Computed values

| Compound | Symmetry | Case | Functional | Remark | Largest shift of a host atom [Å] |
|---|---|---|---|---|---|
| La2AuGe | P21/m | neutral Ar interstitial, 32-atom cell | r²SCAN | - | 0.352 |
| InHf₄Te₈ | R3̄m, No. 166 | neutral tellurium self-interstitial (Teᵢ), 52-atom supercell | r²SCAN | - | 0.643 |
| Cu₅Si₂S₇ | C2, No. 5 | neutral sulfur self-interstitial (Sᵢ), 28-atom supercell | r²SCAN | - | 0.872 |
| Zr₂N₂O | I4/mmm, No. 139 | neutral zirconium self-interstitial (Zrᵢ), 25-atom supercell | r²SCAN | - | 0.580 |
| RhLaSiN | P4/nmm, No. 129 | neutral lanthanum vacancy (V_La), 32-atom supercell | r²SCAN | - | 0.188 |
| Hg3Zn3Se4Te2 | Cm | neutral Zn interstitial, 36-atom cell | HSE | - | 2.797 |
| Cr₂MoNbC₂ | P4mm, No. 99 | neutral hydrogen in an interstitial position (Hᵢ), 24-atom supercell | r²SCAN | - | 0.110 |
| Pb3SnSe3Te | Amm2 | neutral Te-on-Se antisite (next to 5 Pb and 1 Sn), 32-atom cell | r²SCAN | doubtful: the cells may differ in a second way, such as a distortion that only some of them made, so their differences needn't come from the stated change | 0.154 |
| Fe₃C | P6₃22, No. 182 | neutral oxygen in an interstitial position (Oᵢ), 24-atom supercell | r²SCAN | - | 0.203 |
| SrCa3Zn | Cm | neutral Sr interstitial, 30-atom cell | r²SCAN | - | 3.531 |
| CuLa₃N₃ | P4/mmm, No. 123 | neutral hydrogen in an interstitial position (Hᵢ), 28-atom supercell | r²SCAN | - | 0.082 |
| Zn2In3AlO8 | R-3m | neutral O interstitial, 28-atom cell | HSE | - | 0.631 |
| Cu₄PdCa₂Ge₃ | P4̄m2, No. 115 | neutral germanium self-interstitial (Geᵢ), 30-atom supercell | r²SCAN | - | 1.494 |
| CaLa₂CSn | P4/mmm, No. 123 | neutral nitrogen in an interstitial position (Nᵢ), 30-atom supercell | r²SCAN | - | 0.124 |
| ordered YSc₀.₅Ga₀.₅N₂ | C2/m, No. 12 | neutral hydrogen in an interstitial position (Hᵢ), 32-atom supercell | r²SCAN | - | 0.455 |
| Hf₃C₂Sn | P6₃/mmc, No. 194 | neutral boron in an interstitial position (Bᵢ), 36-atom supercell | r²SCAN | - | 0.204 |